Simulation summary

Calculations on ZnHfN2 (Pmc21) with PBEsol yield a largest longitudinal piezoelectric stress coefficient of 1.77 C/m², a largest longitudinal piezoelectric strain coefficient of 29.4 pC/N, a largest longitudinal piezoelectric voltage coefficient of 160.3 mV m/N, a largest piezoelectric shear coefficient of 35.7 pC/N, a hydrostatic piezoelectric coefficient of 6.4 pC/N and a largest coupling of a longitudinal thickness vibration of 13.8 %. Calculations on Zn8(NH2)8ClF7 (P1) with r2SCAN yield a largest longitudinal piezoelectric stress coefficient of 0.18 C/m², a largest transverse coefficient e31,f of a clamped film of 0.17 C/m² and a largest harvesting figure e31,f²/ε of 0.5 GPa. With PBEsol, we obtain for lithium metavanadate (R3c) a largest longitudinal piezoelectric stress coefficient of 3.87 C/m², a largest longitudinal piezoelectric strain coefficient of 89.6 pC/N, a largest longitudinal piezoelectric voltage coefficient of 155.0 mV m/N, a largest piezoelectric shear coefficient of 184.5 pC/N, a hydrostatic piezoelectric coefficient of 9.4 pC/N and a largest coupling of a longitudinal thickness vibration of 37.9 %. Calculations on chromium oxide hydroxide (Pmn21) with r2SCAN+U yield a largest longitudinal piezoelectric stress coefficient of 0.88 C/m², a largest longitudinal piezoelectric strain coefficient of 2.2 pC/N, a largest piezoelectric shear coefficient of 2.9 pC/N, a hydrostatic piezoelectric coefficient of 3.7 pC/N, a least principal strain coefficient in a field along the polar axis of 0.5 pC/N and a largest transverse coefficient e31,f of a clamped film of 0.57 C/m². With PBEsol, we obtain for NaMgPO4 (P63) a largest longitudinal piezoelectric stress coefficient of 0.28 C/m², a largest longitudinal piezoelectric strain coefficient of 6.5 pC/N, a largest longitudinal piezoelectric voltage coefficient of 107.1 mV m/N, a largest piezoelectric shear coefficient of 9.1 pC/N, a hydrostatic piezoelectric coefficient of 1.0 pC/N and a largest coupling of a longitudinal thickness vibration of 2.4 %.